PBE+D3(BJ)+U gives a Cu_{Mg}^{0} center in Cu2MgO4 (C2/c) (cell size N_atoms = 28) a total spin moment ms of the cell of 1 Bohr magnetons and a largest on-site spin moment of 0.716 Bohr magnetons.
PW91 predicts that Ga substituting for Si in β-Si3N4 (P63/m) (1 in 12) (remark: doubtful) has a total spin moment ms of the cell of 0.362 Bohr magnetons and a largest on-site spin moment of 0.171 Bohr magnetons.
DFT-PBEsol gives a Vac_{In}^{0} center in Al2GaInN4 (P-42m) (cell size N_atoms = 64) a total spin moment ms of the cell of 3 Bohr magnetons and a largest on-site spin moment of 0.451 Bohr magnetons.
DFT-r2SCAN predicts that a Vac_{Ga}^{0} center in GaYSc2N4 (Pmmm) (cell size N_atoms = 32) (remark: doubtful: the moment doesn't fit the electron count, so bands are partly filled on this k-mesh) has a total spin moment ms of the cell of 2.777 Bohr magnetons and a largest on-site spin moment of 0.311 Bohr magnetons.
DFT-PBE gives a B_{C} center in ordered Sn0.5Si0.5C (P-4m2) (on 1 of 16 sublattice sites) (remark: doubtful: the moment doesn't fit the electron count, so bands are partly filled on this k-mesh) a total spin moment ms of the cell of 0.578 Bohr magnetons and a largest on-site spin moment of 0.088 Bohr magnetons.
DFT-r2SCAN gives a Vac_{I}^{0} center in MnCsI3 (P6_3/mmc) (cell size N_atoms = 30) (remark: doubtful) a total spin moment ms of the cell of 0.002 Bohr magnetons and a largest on-site spin moment of 4.420 Bohr magnetons.
DFT (LDA) predicts that a Te_{Sb}^{0} center in YGe2SbTe5 (P3m1) (cell size N_atoms = 36) (remark: doubtful: the moment doesn't fit the electron count, so bands are partly filled on this k-mesh) has a total spin moment ms of the cell of 0.554 Bohr magnetons and a largest on-site spin moment of 0.198 Bohr magnetons.
DFT-PBEsol predicts that an O_{i}^{0} center in ilmenite-type MnGeO3 (cell size N_atoms = 40) has a total spin moment ms of the cell of 0.000 Bohr magnetons and a largest on-site spin moment of 4.390 Bohr magnetons.
DFT (LDA) predicts that a Vac_{Sn}^{0} center in Sn2GeSiO8 (Cmmm) (cell size N_atoms = 24) (remark: doubtful: the moment doesn't fit the electron count, so bands are partly filled on this k-mesh) has a total spin moment ms of the cell of 0.944 Bohr magnetons and a largest on-site spin moment of 0.184 Bohr magnetons.
SCAN gives C substituting for N (next to 3 Si) in Ge3Si3N8 (P-6) (1 in 16) a total spin moment ms of the cell of 1 Bohr magnetons and a largest on-site spin moment of 0.396 Bohr magnetons.
PBE+D4 gives a neutral H interstitial in NaH (I4/mmm) (under +0.5% of biaxial strain in the (001) plane, 32-atom cell) a total spin moment ms of the cell of 1 Bohr magnetons and a largest on-site spin moment of 0.334 Bohr magnetons.
WC predicts that a neutral In vacancy in InAl3O6 (R3) (40-atom cell) has a total spin moment ms of the cell of 3 Bohr magnetons and a largest on-site spin moment of 0.526 Bohr magnetons.
WC predicts that a Vac_{Al}^{0} center in ordered Sc0.75Al0.25N (R-3m) (cell size N_atoms = 32) (remark: doubtful: the moment doesn't fit the electron count, so bands are partly filled on this k-mesh) has a total spin moment ms of the cell of 0.853 Bohr magnetons and a largest on-site spin moment of 0.106 Bohr magnetons.
LDA+U gives a Ga_{Zn} center in Sn3ZnO4 (I4mm) (on 1 of 4 sublattice sites) a total spin moment ms of the cell of 0.927 Bohr magnetons and a largest on-site spin moment of 0.221 Bohr magnetons.
DFT-PBE gives a N_{C} center (site 6 of 6) in TiSiC2 (P3m1) (on 1 of 18 sublattice sites) (remark: doubtful) a total spin moment ms of the cell of 0.000 Bohr magnetons and a largest on-site spin moment of 0.000 Bohr magnetons.
PBEsol+U gives a N_{O} center in anatase TiO2 (I4_1/amd) (on 1 of 20 sublattice sites) a total spin moment ms of the cell of 1 Bohr magnetons and a largest on-site spin moment of 0.721 Bohr magnetons.
DFT-PBE predicts that Bi substituting for Te (next to 4 Cd) in MgCdZnTe3 (P3m1) (1 in 18) (remark: doubtful: the moment doesn't fit the electron count, so bands are partly filled on this k-mesh) has a total spin moment ms of the cell of 0.556 Bohr magnetons and a largest on-site spin moment of 0.127 Bohr magnetons.
DFT-r2SCAN gives N substituting for O (4-fold site) in monoclinic HfO2 (P21/c) (6.25% N) a total spin moment ms of the cell of 1 Bohr magnetons.
DFT-r2SCAN gives Mg substituting for Li in rock-salt LiCl (Fm-3m) (1 in 27) a total spin moment ms of the cell of 1 Bohr magnetons and a largest on-site spin moment of 0.324 Bohr magnetons.
DFT (LDA) gives a N_{O} center in brucite-type H2NiO2 (16.7% N doping, +0.75% biaxial strain in the (0001) plane) a total spin moment ms of the cell of 4.999 Bohr magnetons and a largest on-site spin moment of 1.302 Bohr magnetons.
DFT-PBE gives a Sr_{Rb} center (site 1 of 2) in SnCaRb2Cl6 (R3) (on 1 of 6 sublattice sites) a total spin moment ms of the cell of 1 Bohr magnetons and a largest on-site spin moment of 0.380 Bohr magnetons.
AM05 predicts that a Vac_{Li}^{0} center in LiNaAsPN4 (I-4) (cell size N_atoms = 32) (remark: doubtful: the moment doesn't fit the electron count, so bands are partly filled on this k-mesh) has a total spin moment ms of the cell of 0.896 Bohr magnetons and a largest on-site spin moment of 0.083 Bohr magnetons.
DFT-PBEsol predicts that Se substituting for Cl in Ac2O2BrCl (P4mm) (1 in 4) has a total spin moment ms of the cell of 1 Bohr magnetons and a largest on-site spin moment of 0.554 Bohr magnetons.
revPBE+D3(BJ) gives a Vac_{P}^{0} center (site 2 of 2) in Al6P3As2Sb (C2) (cell size N_atoms = 36) a total spin moment ms of the cell of 0.913 Bohr magnetons and a largest on-site spin moment of 0.252 Bohr magnetons.